Computed values

RbN<sub>4</sub>Br in I4/mmm by r²SCAN+rVV10 → mean atomic volume 25.3 Å³ per atom